DFT results

With HSE06, we obtain for tetragonal TaW₄Cr₄ [I4/mmm, No. 139] ((001)-plane biaxial strain: +2%, cell clamped out of plane) a density of states within about 0.2 eV of the Fermi level of 0.383 states/eV per atom. Calculations on orthorhombic Hf₂NbSi₂Ge [Cmmm, No. 65] (constrained to the Hf₂VSi₂Ge lattice) with r2SCAN+SOC (remark: doubtful) yield a density of states within about 0.2 eV of the Fermi level of 0.420 states/eV per atom. With optB88-vdW, we obtain for 1T-TiTe₂ (biaxially strained by -3% in the (112̄0) plane) a density of states within about 0.2 eV of the Fermi level of 0.489 states/eV per atom, a mean Fermi velocity of 3.780 10⁵ m/s, an energy relative to the unstrained cell of 12.01 meV/atom and a mean in-plane stress, positive in tension of -2.419 GPa. Calculations on NpPt [Cmcm] (+3% biaxial strain in the (001) plane, other dimensions held) with optB88-vdW yield a density of states within about 0.2 eV of the Fermi level of 3.521 states/eV per atom, a mean Fermi velocity of 1.115 10⁵ m/s, a spin polarisation near the Fermi level of 82.64 % and a largest spin moment on one atom of 3.730 μB. With r2SCAN, we obtain for tetragonal PdAlSn [P4mm, No. 99] (pressure: 4 GPa) a density of states within about 0.2 eV of the Fermi level of 0.343 states/eV per atom. With r2SCAN, we obtain for orthorhombic W₂Mo₂CrC₅ [Amm2, No. 38] ((001)-plane biaxial strain: -4.5%, cell clamped out of plane) a density of states within about 0.2 eV of the Fermi level of 0.177 states/eV per atom and a mean in-plane stress, positive in tension of -53.95 GPa. Calculations on Zr3VCN3 [P4/mmm] with LDA (remark: not the ground state) yield a density of states within about 0.2 eV of the Fermi level of 0.544 states/eV per atom, a spin polarisation near the Fermi level of 28.53 % and a largest spin moment on one atom of 0.812 μB. Calculations on tetragonal Ba₂SrFeO₆ [I4/m, No. 87] with OFR2 yield a density of states within about 0.2 eV of the Fermi level of 0.470 states/eV per atom, a spin polarisation near the Fermi level of -99.81 % and a largest spin moment on one atom of 2.287 μB. Calculations on orthorhombic MoPtGa [Cmmm, No. 65] (under uniaxial strain of +2% in the [100] direction) with r2SCAN yield a density of states within about 0.2 eV of the Fermi level of 0.582 states/eV per atom, an energy relative to the unstrained cell of 1.752 meV/atom and a uniaxial stress, positive in tension of 1.531 GPa. With PBEsol, we obtain for tetragonal SrPd₂SnP [I4mm, No. 107] a density of states within about 0.2 eV of the Fermi level of 0.451 states/eV per atom. With r2SCAN, we obtain for tetragonal TaZn [P4/nmm, No. 129] a density of states within about 0.2 eV of the Fermi level of 0.784 states/eV per atom and a mean Fermi velocity of 4.489 10⁵ m/s. Calculations on hexagonal Au₂PbGa₂ [P6₃/mmc, No. 194] with LDA (remark: doubtful) yield a density of states within about 0.2 eV of the Fermi level of 0.343 states/eV per atom. Calculations on β-TiIr [Pm3̄m, No. 221] with r2SCAN yield a density of states within about 0.2 eV of the Fermi level of 1.695 states/eV per atom. Calculations on trigonal ordered Si₀.₅Ge₀.₁₂₅Sn₀.₃₇₅ [P3m1, No. 156] (biaxially strained by +0.8% in the (0001) plane) with N12 yield a density of states within about 0.2 eV of the Fermi level of 0.028 states/eV per atom, an energy relative to the unstrained cell of 1.403 meV/atom and a mean in-plane stress, positive in tension of 1.214 GPa. With MVS, we obtain for orthorhombic SrCu₂O₃ [Cmmm, No. 65] ([001], [010] shear strain component = +3.6%) a density of states within about 0.2 eV of the Fermi level of 0.301 states/eV per atom. Calculations on monoclinic C₂CuN₂Se₂ [C2/m, No. 12] (pressure: 1 GPa) with LDA (remark: doubtful) yield a density of states within about 0.2 eV of the Fermi level of 0.323 states/eV per atom and a largest spin moment on one atom of 0.000 μB. With r2SCAN, we obtain for rhombohedral Sc₄IrCu₂Zn [R3̄m, No. 166] a density of states within about 0.2 eV of the Fermi level of 0.628 states/eV per atom. With r2SCAN, we obtain for rhombohedral HfV₂C₂ [R3̄m, No. 166] (under uniaxial strain of -1.5% in the [112̄0] direction) a density of states within about 0.2 eV of the Fermi level of 0.356 states/eV per atom, an energy relative to the unstrained cell of 3.284 meV/atom and a uniaxial stress, positive in tension of -6.141 GPa. With r2SCAN+SOC, we obtain for trigonal SrCu₂GeSb₂ [P3̄m1, No. 164] (biaxially strained by +2% in the (0001) plane) a density of states within about 0.2 eV of the Fermi level of 0.122 states/eV per atom, an energy relative to the unstrained cell of 6.103 meV/atom and a mean in-plane stress, positive in tension of 2.104 GPa. With r2SCAN, we obtain for NaAuTe2 [C2/m] a density of states within about 0.2 eV of the Fermi level of 0.161 states/eV per atom and a mean Fermi velocity of 8.440 10⁵ m/s. With rev-vdW-DF2, we obtain for monoclinic PdHCl₆ [C2/m, No. 12] a density of states within about 0.2 eV of the Fermi level of 1.288 states/eV per atom. With vdW-DF-cx, we obtain for Mn2NiMg3 [P4/mmm] (on the lattice of Mn2NiAl3) a density of states within about 0.2 eV of the Fermi level of 0.583 states/eV per atom, a spin polarisation near the Fermi level of -37.94 % and a largest spin moment on one atom of 2.596 μB. With HSE06, we obtain for Rh2CoAl2 [I4/mmm] (remark: doubtful: the cell isn't fully relaxed) a density of states within about 0.2 eV of the Fermi level of 0.111 states/eV per atom, a spin polarisation near the Fermi level of 79.36 % and a largest spin moment on one atom of 2.424 μB. With WC, we obtain for tetragonal PdNi₂Si₂ [I4/mmm, No. 139] (pressure: 2 GPa) a density of states within about 0.2 eV of the Fermi level of 0.603 states/eV per atom.